| Formula | Case | Functional | Remark | Result |
|---|---|---|---|---|
| an isolated pair of neutral P and Nb atoms | lowest electronic state found, relative to the separate atoms | scalar-relativistic Hartree-Fock | not checked against measurements | interaction energy (0.2 Å apart) 11207.0 eV; interaction energy (0.25 Å apart) 6863.6 eV; interaction energy (0.3 Å apart) 4487.2 eV; interaction energy (0.35 Å apart) 3110.2 eV; interaction energy (0.4 Å apart) 2247.6 eV; interaction energy (0.45 Å apart) 1622.3 eV |
| an isolated pair of neutral He and Pt atoms | lowest electronic state found, relative to the separate atoms | scalar-relativistic LDA | not checked against measurements | interaction energy (0.35 Å apart) 700.4 eV; interaction energy (0.4 Å apart) 492.3 eV; interaction energy (0.45 Å apart) 351.9 eV; interaction energy (0.5 Å apart) 255.3 eV |
| isolated neutral C–Sc atom pair | lowest potential curve found, separated-atom asymptote set to zero | scalar-relativistic ωB97M-V | not checked against measurements | interaction energy (1.4 Å apart) -0.553 eV; interaction energy (1.5 Å apart) -1.752 eV |
| isolated neutral Ne–K atom pair | lowest potential curve found, separated-atom asymptote set to zero | scalar-relativistic PBE0 | not checked against measurements | interaction energy (1.5 Å apart) 8.235 eV; interaction energy (1.6 Å apart) 5.534 eV; interaction energy (1.8 Å apart) 2.461 eV; interaction energy (2 Å apart) 1.093 eV; interaction energy (2.2 Å apart) 0.499 eV; interaction energy (2.4 Å apart) 0.243 eV |
| isolated neutral Ru–Re atom pair | lowest potential curve found, separated-atom asymptote set to zero | scalar-relativistic CCSD(T) | not checked against measurements; lacks spin-orbit coupling, which matters here | interaction energy (1.2 Å apart) 81.51 eV; interaction energy (1.3 Å apart) 47.17 eV; interaction energy (1.4 Å apart) 26.15 eV; interaction energy (1.5 Å apart) 13.44 eV; interaction energy (1.6 Å apart) 5.932 eV; interaction energy (2 Å apart) -0.890 eV |
| an isolated pair of neutral Nb and I atoms | lowest electronic state found, relative to the separate atoms | scalar-relativistic PBE0 | not checked against measurements | interaction energy (2.4 Å apart) -2.947 eV |
| an isolated pair of neutral Cr and Sr atoms | lowest electronic state found, relative to the separate atoms | scalar-relativistic CCSD(T) | not checked against measurements | interaction energy (0.8 Å apart) 311.1 eV; interaction energy (0.9 Å apart) 189.0 eV; interaction energy (1 Å apart) 120.4 eV; interaction energy (1.1 Å apart) 77.12 eV; interaction energy (1.2 Å apart) 50.10 eV; interaction energy (1.3 Å apart) 32.92 eV |
| an isolated pair of neutral Sn and Tl atoms | lowest electronic state found, relative to the separate atoms | scalar-relativistic r²SCAN | not checked against measurements; lacks spin-orbit coupling, which matters here | interaction energy (2 Å apart) 3.546 eV; interaction energy (2.2 Å apart) 0.427 eV; interaction energy (2.4 Å apart) -1.182 eV; interaction energy (2.6 Å apart) -1.872 eV |
| isolated neutral Si–Zr atom pair | lowest potential curve found, separated-atom asymptote set to zero | scalar-relativistic LDA | not checked against measurements | interaction energy (0.2 Å apart) 10347.7 eV; interaction energy (0.25 Å apart) 6350.3 eV; interaction energy (0.3 Å apart) 4134.3 eV; interaction energy (0.35 Å apart) 2843.7 eV; interaction energy (0.4 Å apart) 2046.4 eV; interaction energy (0.45 Å apart) 1504.6 eV |
| an isolated pair of neutral K and Os atoms | lowest electronic state found, relative to the separate atoms | scalar-relativistic ωB97M-V | not checked against measurements; lacks spin-orbit coupling, which matters here | interaction energy (1.6 Å apart) 9.685 eV; interaction energy (1.8 Å apart) 3.926 eV; interaction energy (2 Å apart) 1.545 eV; interaction energy (2.2 Å apart) 0.196 eV; interaction energy (2.4 Å apart) -0.562 eV |
| isolated neutral Y–Sb atom pair | lowest potential curve found, separated-atom asymptote set to zero | scalar-relativistic PBE0 | not checked against measurements | interaction energy (2.2 Å apart) -0.363 eV; interaction energy (2.4 Å apart) -1.912 eV |
| isolated neutral Sc–Mo atom pair | lowest potential curve found, separated-atom asymptote set to zero | scalar-relativistic CCSD(T) | not checked against measurements | interaction energy (0.4 Å apart) 2897.2 eV; interaction energy (0.45 Å apart) 2077.0 eV; interaction energy (0.5 Å apart) 1530.5 eV; interaction energy (0.6 Å apart) 877.5 eV; interaction energy (0.7 Å apart) 522.8 eV; interaction energy (0.8 Å apart) 306.7 eV |
| isolated neutral Kr–Sb atom pair | lowest potential curve found, separated-atom asymptote set to zero | scalar-relativistic r²SCAN | not checked against measurements | interaction energy (2.2 Å apart) 3.527 eV; interaction energy (2.4 Å apart) 2.251 eV; interaction energy (2.6 Å apart) 1.556 eV; interaction energy (2.8 Å apart) 0.872 eV; interaction energy (3 Å apart) 0.479 eV; interaction energy (3.25 Å apart) 0.217 eV |
| isolated neutral Na–La atom pair | lowest potential curve found, separated-atom asymptote set to zero | scalar-relativistic r²SCAN | not checked against measurements; r2SCAN's free La atom has a configuration that isn't the lowest in CCSD(T) | interaction energy (1.5 Å apart) 19.81 eV; interaction energy (1.6 Å apart) 14.23 eV; interaction energy (1.8 Å apart) 7.058 eV; interaction energy (2 Å apart) 3.462 eV; interaction energy (2.2 Å apart) 1.650 eV; interaction energy (2.4 Å apart) 0.680 eV |
| an isolated pair of neutral Sr and Y atoms | lowest electronic state found, relative to the separate atoms | scalar-relativistic r²SCAN | not checked against measurements | interaction energy (0.3 Å apart) 9315.2 eV; interaction energy (0.35 Å apart) 6211.3 eV; interaction energy (0.4 Å apart) 4346.3 eV; interaction energy (0.45 Å apart) 3181.5 eV; interaction energy (0.5 Å apart) 2292.7 eV; interaction energy (0.6 Å apart) 1242.1 eV |
| an isolated pair of neutral Cu and Ru atoms | lowest electronic state found, relative to the separate atoms | scalar-relativistic CCSD(T) | not checked against measurements | interaction energy (0.3 Å apart) 8121.1 eV; interaction energy (0.35 Å apart) 5459.0 eV; interaction energy (0.4 Å apart) 3777.9 eV; interaction energy (0.45 Å apart) 2701.3 eV; interaction energy (0.5 Å apart) 1986.8 eV; interaction energy (0.6 Å apart) 1043.8 eV |
| isolated neutral Ne–Co atom pair | lowest potential curve found, separated-atom asymptote set to zero | scalar-relativistic r²SCAN | not checked against measurements; r2SCAN's free Co atom has a configuration that isn't the lowest in CCSD(T) | interaction energy (2.2 Å apart) 0.186 eV; interaction energy (2.4 Å apart) 0.089 eV; interaction energy (2.6 Å apart) 0.041 eV |
| isolated neutral Kr–Te atom pair | lowest potential curve found, separated-atom asymptote set to zero | scalar-relativistic LDA | not checked against measurements | interaction energy (1.3 Å apart) 72.70 eV; interaction energy (1.4 Å apart) 49.75 eV; interaction energy (1.5 Å apart) 33.84 eV; interaction energy (1.6 Å apart) 22.84 eV; interaction energy (1.8 Å apart) 10.13 eV; interaction energy (2 Å apart) 4.297 eV |
| an isolated pair of neutral He and Nb atoms | lowest electronic state found, relative to the separate atoms | scalar-relativistic PBE0 | not checked against measurements | interaction energy (1.3 Å apart) 4.901 eV; interaction energy (1.4 Å apart) 2.939 eV; interaction energy (1.5 Å apart) 1.716 eV; interaction energy (1.6 Å apart) 0.977 eV; interaction energy (1.8 Å apart) 0.305 eV; interaction energy (2 Å apart) 0.117 eV |
| isolated neutral Se–La atom pair | lowest potential curve found, separated-atom asymptote set to zero | scalar-relativistic CCSD(T) | not checked against measurements | interaction energy (1 Å apart) 230.4 eV; interaction energy (1.1 Å apart) 156.0 eV; interaction energy (1.2 Å apart) 106.2 eV; interaction energy (1.3 Å apart) 72.03 eV; interaction energy (1.4 Å apart) 48.54 eV; interaction energy (1.6 Å apart) 20.01 eV |
| isolated neutral He–Ru atom pair | lowest potential curve found, separated-atom asymptote set to zero | scalar-relativistic r²SCAN | not checked against measurements | interaction energy (0.07 Å apart) 10363.5 eV; interaction energy (0.1 Å apart) 6035.4 eV; interaction energy (0.125 Å apart) 4168.4 eV; interaction energy (0.15 Å apart) 3019.1 eV; interaction energy (0.2 Å apart) 1766.6 eV; interaction energy (0.25 Å apart) 1148.2 eV |
| isolated neutral Be–Y atom pair | lowest potential curve found, separated-atom asymptote set to zero | scalar-relativistic ωB97M-V | not checked against measurements | interaction energy (0.1 Å apart) 10732.3 eV; interaction energy (0.125 Å apart) 7412.6 eV; interaction energy (0.15 Å apart) 5356.0 eV; interaction energy (0.2 Å apart) 3102.1 eV; interaction energy (0.25 Å apart) 2003.7 eV; interaction energy (0.3 Å apart) 1385.4 eV |
| isolated neutral Ni–Kr atom pair | lowest potential curve found, separated-atom asymptote set to zero | scalar-relativistic Hartree-Fock | not checked against measurements | interaction energy (2 Å apart) 3.629 eV; interaction energy (2.2 Å apart) 2.229 eV; interaction energy (2.4 Å apart) 1.442 eV; interaction energy (2.6 Å apart) 0.959 eV; interaction energy (2.8 Å apart) 0.643 eV |
| isolated neutral B–Na atom pair | lowest potential curve found, separated-atom asymptote set to zero | scalar-relativistic ωB97M-V | not checked against measurements | interaction energy (1.2 Å apart) 8.832 eV; interaction energy (1.3 Å apart) 6.421 eV; interaction energy (1.4 Å apart) 4.568 eV; interaction energy (1.5 Å apart) 3.131 eV; interaction energy (1.6 Å apart) 2.035 eV; interaction energy (1.8 Å apart) 0.634 eV |